According to r2SCAN+D3(BJ)-ATM, AlCu₈ (I4/mmm, tetragonal) has a density of states within about 0.2 eV of the Fermi level of 0.311 states/eV per atom.
According to HISS, ScLiK₂Cl₆ (I4/m, tetragonal) (remark: doubtful) has a hole mass (harmonic mean over directions) of 1.846 m_e.
According to PBEsol, AlCu₂Co₂(101) surface (I4/mmm, tetragonal) (8.2 Å slab) has a surface energy of 2.22 J/m2.
According to HSE06, the (001) surface of Au6Sn2Bi (C2/c) (3.5 Å film) (remark: doubtful: it includes the strain energy of another functional's geometry) has a surface energy of 0.60 J/m2.